Simulation summary

r²SCAN predicts that cubic Rh<sub>12</sub>Ce<sub>4</sub>Si [Im-3m] has a plasma frequency of 3.71 eV, a v<sub>F</sub>,rms of 3.05 ×10⁵ m/s and an electrical resistivity times electron MFP of 11.7 ×10⁻¹⁶ Ω m².